With r²SCAN, we obtain for the 12 non-hydroxyl O atoms (those within 4 Å of the defect) at interstitial H (charge -1; as a hydroxyl; nearest metals Zn at 2.2 Å, Ga at 2.2 Å, Ga at 2.6 Å, Zn at 2.8 Å and In at 3.1 Å) in amorphous InGaZnO4 (remark: not checked against measurements; a learned potential made the glass; metals trap two of the electrons, and in HSE06 such forms are almost never as stable as charge +1; includes a lasting rearrangement of the glass; without the cell's charged background, about 0.2 eV higher per unit of positive charge) a mean initial-state O 1s binding-energy shift (relative to the same atoms without the defect) of -0.19 eV.